Calculated properties

compound; system; method; remark; shortest edge of the pseudocubic cell [Å]; middle edge of the pseudocubic cell [Å]; longest edge of the pseudocubic cell [Å]
antipolar orthorhombic (Pbca) HfO2 with Gd on 3.12% of the cation sites and Nb on 3.12% of the cation sites; stress-free, one quasi-random Hf30GdNbO64 cell; LDA; not checked against measurements; 4.957; 5.009; 5.182
ytterbium-doped ZrO2, monoclinic P21/c polymorph, 6.25% cation-site substitution, 1.56% of O sites vacant as compensation; stress-free, one quasi-random Zr30Yb2O63 cell; PBEsol; not checked against measurements; 5.145; 5.219; 5.307
La-substituted Pbca Hf0.5Zr0.5O2 (antipolar orthorhombic), La/(all cations) = 12.5%, compensating O vacancy site fraction = 3.12%; stress-free, one quasi-random Hf14Zr14La4O62 cell; PBEsol; not checked against measurements; 5.074; 5.150; 5.280
tetragonal (P42/nmc) HfO2 with Al on 12.5% of the cation sites and compensating vacancies on 3.12% of the O sites, with the dopants filling adjacent cation planes in turn, normal to the polar phase's a axis; stress-free, Hf28Al4O62 cell; r2SCAN; "not checked against measurements; the tetragonal cell is distorted, and is tetragonal only on average"; 5.022; 5.066; 5.153
tetragonal (P42/nmc) phase of Hf0.5Zr0.5O2 doped with Sc on 6.25% of cation sites, with 1.56% of the O sites vacant for charge compensation; clamped to the polar phase's (001) plane at -1% biaxial strain, in its own lowest orientation, one quasi-random Hf15Zr15Sc2O63 cell; PBEsol; not checked against measurements; 4.984; 5.071; 5.181
monoclinic (P21/c) HfO2 with Al on 6.25% of the cation sites and compensating vacancies on 1.56% of the O sites; clamped to the polar phase's (001) plane at -2% biaxial strain, in its own lowest orientation, one quasi-random Hf30Al2O63 cell; LDA; not checked against measurements; 4.859; 5.063; 5.280
polar orthorhombic (Pca21) Hf0.5Zr0.5O2 with Si on 6.25% of the cation sites; clamped to the polar phase's (001) plane at +2% biaxial strain, in its own lowest orientation, one quasi-random Hf15Zr15Si2O64 cell; LDA; not checked against measurements; 4.920; 5.079; 5.331
tetragonal P42/nmc Hf0.5Zr0.5O2 with Al and Ta substituting 3.12% and 3.12% of the cations, respectively; stress-free, one quasi-random Hf15Zr15AlTaO64 cell; r2SCAN+rVV10; not checked against measurements; 5.055; 5.057; 5.197
Pca2₁ Hf0.5Zr0.5O2 with 6.25% Ce on the cation sites; clamped to the polar phase's (001) plane at -3% biaxial strain, in its own lowest orientation, one quasi-random Hf15Zr15Ce2O64 cell; PBEsol; not checked against measurements; 4.909; 5.103; 5.321
P21/c ZrO2; clamped to the polar phase's (011) plane at 0% biaxial strain, in its own lowest orientation; PBEsol; not checked against measurements; 5.107; 5.257; 5.405
Pbca-phase Hf0.5Zr0.5O2:W (W on 6.25% of cation sites) with compensating cation vacancies on 3.12% of cation sites; stress-free, one quasi-random Zr15Hf14W2O64 cell; LDA; not checked against measurements; 4.961; 5.002; 5.185
yttrium-doped HfO2, monoclinic P21/c polymorph, 6.25% cation-site substitution, 1.56% of O sites vacant as compensation; clamped to the polar phase's (001) plane at -3% biaxial strain, in its own lowest orientation, one quasi-random Hf30Y2O63 cell; r2SCAN+rVV10; not checked against measurements; 4.883; 5.087; 5.391
antipolar orthorhombic (Pbca) ZrO2 with La on 6.25% of the cation sites, Al on 6.25% of the cation sites and compensating vacancies on 3.12% of the O sites; stress-free, one quasi-random Zr28La2Al2O62 cell; LDA; not checked against measurements; 5.029; 5.070; 5.159
tetragonal (P42/nmc) phase of Hf0.5Zr0.5O2 doped with Mg on 3.12% of cation sites, with 1.56% of the O sites vacant for charge compensation; clamped to the polar phase's (001) plane at -3% biaxial strain, in its own lowest orientation, one quasi-random Zr16Hf15MgO63 cell; r2SCAN+rVV10; not checked against measurements; 4.887; 5.084; 5.218
Y-substituted Pbca ZrO2 (antipolar orthorhombic), Y/(all cations) = 6.25%, compensating O vacancy site fraction = 1.56%; clamped to the polar phase's (001) plane at +2% biaxial strain, in its own lowest orientation, one quasi-random Zr30Y2O63 cell; PBEsol; not checked against measurements; 4.961; 5.167; 5.371
tetragonal (P42/nmc) phase of ZrO2 doped with Mg on 3.12% of cation sites, with 1.56% of the O sites vacant for charge compensation; clamped to the polar phase's (001) plane at 0% biaxial strain, in its own lowest orientation, one quasi-random Zr31MgO63 cell; PBEsol; not checked against measurements; 5.049; 5.062; 5.248
aluminum-doped Hf0.5Zr0.5O2, monoclinic P21/c polymorph, 6.25% cation-site substitution, 1.56% of O sites vacant as compensation; clamped to the polar phase's (001) plane at 0% biaxial strain, in its own lowest orientation, one quasi-random Hf15Zr15Al2O63 cell; r2SCAN+rVV10; not checked against measurements; 5.019; 5.240; 5.258
antipolar orthorhombic (Pbca) HfO2 co-doped with 6.25 cat.% Gd and 6.25 cat.% Ta; stress-free, one quasi-random Hf28Gd2Ta2O64 cell; r2SCAN+rVV10; not checked against measurements; 5.010; 5.064; 5.230
monoclinic (P21/c) Hf0.5Zr0.5O2 with La on 6.25% of the cation sites and compensating vacancies on 1.56% of the O sites; clamped to the polar phase's (001) plane at -2% biaxial strain, in its own lowest orientation, one quasi-random Hf15Zr15La2O63 cell; LDA; not checked against measurements; 4.922; 5.121; 5.311
antipolar orthorhombic (Pbca) ZrO2 with Sr on 3.12% of the cation sites and compensating vacancies on 1.56% of the O sites; clamped to the polar phase's (111) plane at -3% biaxial strain, in its own lowest orientation, one quasi-random Zr31SrO63 cell; PBEsol; not checked against measurements; 4.986; 5.052; 5.199
antipolar orthorhombic Hf0.5Zr0.5O2 (Pbca) with 6.25 cat.% Y, 3.12 cat.% Ti and charge-compensating oxygen vacancies (1.56% of O sites); stress-free, one quasi-random Zr15Hf14Y2TiO63 cell; LDA; not checked against measurements; 4.993; 5.018; 5.201
tetragonal (P42/nmc) phase of Hf0.5Zr0.5O2 doped with Sm on 6.25% of cation sites, with 1.56% of the O sites vacant for charge compensation; stress-free, one quasi-random Hf15Zr15Sm2O63 cell; PBEsol; "not checked against measurements; the tetragonal cell is distorted, and is tetragonal only on average"; 5.098; 5.100; 5.165
chromium-doped HfO2, monoclinic P21/c polymorph, 18.8% cation-site substitution, 4.69% of O sites vacant as compensation; stress-free, one quasi-random Hf26Cr6O61 cell; LDA; not checked against measurements; 5.021; 5.077; 5.189
Ti-doped monoclinic HfO2 (P21/c) with 12.5% of cation sites substituted; clamped to the polar phase's (001) plane at -2% biaxial strain, in its own lowest orientation, one quasi-random Hf28Ti4O64 cell; r2SCAN+rVV10; not checked against measurements; 4.878; 5.108; 5.296
antipolar orthorhombic (Pbca) Hf0.5Zr0.5O2 with Y on 6.25% of the cation sites, compensating vacancies on 1.56% of the O sites and uncompensated vacancies on 3.12% of the O sites; stress-free, one quasi-random Hf15Zr15Y2O61 cell; r2SCAN; not checked against measurements; 5.049; 5.087; 5.260
antipolar orthorhombic (Pbca) Hf0.5Zr0.5O2 with Y on 6.25% of the cation sites and compensating vacancies on 1.56% of the O sites; clamped to the polar phase's (001) plane at -3% biaxial strain, in its own lowest orientation, one quasi-random Hf15Zr15Y2O63 cell; r2SCAN+rVV10; not checked against measurements; 4.903; 5.104; 5.302
Mg-substituted Pbca ZrO2 (antipolar orthorhombic), Mg/(all cations) = 9.38%, compensating O vacancy site fraction = 4.69%; stress-free, one quasi-random Zr29Mg3O61 cell; LDA; not checked against measurements; 5.012; 5.064; 5.120
B-substituted Pbca HfO2 (antipolar orthorhombic), B/(all cations) = 6.25%, compensating O vacancy site fraction = 1.56%; stress-free, one quasi-random Hf30B2O63 cell; LDA; not checked against measurements; 4.981; 4.983; 5.159
monoclinic (P21/c) ZrO2 with Ti on 37.5% of the cation sites; stress-free, one quasi-random Zr20Ti12O64 cell; HSE06; not checked against measurements; 5.037; 5.054; 5.285
Si-doped monoclinic ZrO2 (P21/c) with 6.25% of cation sites substituted; clamped to the polar phase's (111) plane at 0% biaxial strain, in its own lowest orientation, one quasi-random Zr30Si2O64 cell; r2SCAN+rVV10; "not checked against measurements; the monoclinic phase is strongly distorted"; 5.056; 5.220; 5.420
orthorhombic antipolar polymorph of HfO2 with Pbca symmetry; clamped to the polar phase's (101) plane at +1% biaxial strain, in its own lowest orientation; PBEsol; not checked against measurements; 5.014; 5.068; 5.240
Sr-substituted Pbca HfO2 (antipolar orthorhombic), Sr/(all cations) = 3.12%, compensating O vacancy site fraction = 1.56%; clamped to the polar phase's (001) plane at -2% biaxial strain, in its own lowest orientation, one quasi-random Hf31SrO63 cell; r2SCAN+rVV10; not checked against measurements; 4.922; 5.138; 5.247